DFT results

Compound; Symmetry; System; Method; Result
Sn2S5; No. 12; -; PET-MAD-S 1.6 (machine-learned potential); bulk modulus 15 GPa
Li3Ti3Ir3SnSi2; No. 44; +1.5% (100) biaxial strain; HLE17; calculated smallest direct gap 1.060 eV
zinc-blende CdS; -; uniaxial strain ε = +0.8% along [111]; r2SCAN meta-GGA; "energy relative to the unstrained cell 0.348 meV/atom; uniaxial stress, positive in tension 0.548 GPa"
TiNbS; P4/nmm; -; PBEsol+DMFT; "largest lasting moment of a d shell in the paramagnet 0.109 μB; largest instantaneous moment of a d shell 1.731 μB; mass enhancement of the quasiparticles 1.145"